Computed values

According to RPBE at r2SCAN's lattice, a complex of tin incorporated on the silicon sublattice and the oxygen self-interstitial in low quartz (silica) (charge state -2, C1 symmetry) has a length of the shortest O–Si bond at the defect center of 1.786 Å.